PBEsol predicts that 3C-carborundum (+2% uniaxial strain along [001]) has a Voigt–Reuss–Hill shear modulus of 184.7 GPa, a Hill Young's modulus EH of 430.1 GPa, a strain energy per atom of 4.080 meV per atom, a uniaxial stress σ (positive in tension) of 6.579 GPa and a Poisson's ratio (Voigt–Reuss–Hill average) of 0.164. When unstrained SiC (3C (β), F-43m) is measured, the Poisson's ratio is 0.14. When unstrained SiC (β, F-43m) is measured, the shear modulus is 168 GPa (single crystal, unrelaxed, resolved on {111}<110> slip system, from measured elastic constants) and the Young's modulus is 400 GPa (ceramic).

PBEsol gives ordered Sc0.5In0.5N in P3m1 (+3.6% biaxial strain in the (0001) plane) a stiffness matrix element C33 of 172.6 GPa, a stiffness matrix element C44 of 95.97 GPa, a mean in-plane stress σ∥ (positive = tensile) of -5.013 GPa, a Poisson's ratio (Voigt–Reuss–Hill average) of 0.344, a longitudinal sound speed in the polycrystalline material of 6.387 km s⁻¹ and a transverse elastic wave velocity in the polycrystal of 3.114 km s⁻¹.

PBEsol gives zinc-blende cadmium(II) sulfide (+4.5% biaxial strain in the (001) plane) a softest optical mode frequency at q = 0 (negative if unstable) of 210.6 cm-1.

LAK gives AlBNAs in R3m a computed Eg^dir of 1.351 eV.

PBEsol gives NiSi3P4 in I-42m (+2% biaxial strain in the (001) plane) a strain energy per atom of 7.062 meV per atom and a mean in-plane stress σ∥ (positive = tensile) of 3.226 GPa.

PBEsol predicts that NbRuRhAl in P4mm has a softest optical mode frequency at q = 0 (negative if unstable) of 135.0 cm-1.

PBEsol predicts that GePdSi in P4/nmm has a D_calc of 7.154 g/cm³, a mean NN distance of 2.534 Å, a lattice parameter a of 3.381 Å, a unit-cell parameter c of 8.414 Å and an average of the 9 shortest interatomic distances from the Ge site of 2.747 Å.

PBEsol predicts that RhCuAl2 in P4/mmm has a bulk modulus B of 166 GPa.

PBEsol predicts that Ga2AlP2N in I-4m2 has a bulk modulus B of 105 GPa.

PBEsol predicts that ordered Mg0.5Zn0.5Se in P3m1 (-1.5% biaxial strain in the (0001) plane, other dimensions held) has a mean NN distance of 2.450 Å, a shortest center-to-vertex distance in the Mg coordination polyhedron of 2.503 Å and a longest Mg–neighbour distance in the first coordination sphere of 2.558 Å.

r2SCAN gives C54 titanium disilicide in Fddd (+1% biaxial strain in the (001) plane) a density of states within about 0.2 eV of the Fermi energy of 0.343 states/eV per atom, a Drude plasma energy ħω_p averaged over directions of 5.228 eV, a bulk resistivity × MFP, directional mean of 12.59 10⁻¹⁶ Ω m², a strain energy per atom of 2.896 meV per atom and a mean in-plane stress σ∥ (positive = tensile) of 3.279 GPa. In experiments on unstrained TiSi2 (Fddd), the plasma energy is 4.2 eV (optical).

PBEsol gives Ir2B in Fm-3m a D_calc of 17.81 g/cm³, a mean NN distance of 2.287 Å, a lattice parameter a of 5.283 Å and an average of the 8 shortest interatomic distances from the B site of 2.287 Å.

PBEsol gives HfMo3N4 in P-6m2 a density of states within about 0.2 eV of the Fermi energy of 0.503 states/eV per atom, a Voigt–Reuss–Hill shear modulus of 136.2 GPa, a Hill Young's modulus EH of 360.0 GPa, a stiffness matrix element C11 of 560.8 GPa, a stiffness matrix element C12 of 231.6 GPa and a stiffness matrix element C13 of 225.0 GPa.

WC predicts that Sr2ZnAs2 in I4/mmm has a reciprocal of the direction-averaged inverse hole effective mass of 0.360 m_0.

PBEsol predicts that α-titanium in P63/mmc (-0.8% biaxial strain in the (0001) plane) has a lattice parameter a of 2.879 Å, a unit-cell parameter c of 4.617 Å, a D_calc of 4.798 g/cm³, a mean NN distance of 2.845 Å, a shortest center-to-vertex distance in the Ti coordination polyhedron of 2.845 Å and a longest Ti–neighbour distance in the first coordination sphere of 2.879 Å. As measured, unstrained Ti (hcp (α), P63/mmc) has a = 2.95, c = 4.68 Å (293 K, X-ray diffraction). As measured, unstrained Ti (hex, P63/mmc) has a density of 4.51 g/cm³.

PBEsol gives C40 VSi2 in P6222 a D_calc of 4.760 g/cm³, a mean NN distance of 2.472 Å, a lattice parameter a of 4.526 Å, a unit-cell parameter c of 6.319 Å and an average of the 10 shortest interatomic distances from the V site of 2.562 Å. Measurements on it find a density of 4.5 g/cm³ (hexagonal) and a = 4.571 Å (hexagonal).